HfSiO4 (P21), -2% biaxial strain in the (001) plane | PBEsol (remark: doubtful) | reciprocal of the direction-averaged inverse hole effective mass: 3.434 m₀
HfSnO4 (Cmmm) | AM05 | reciprocal of the direction-averaged inverse hole effective mass: 1.750 m₀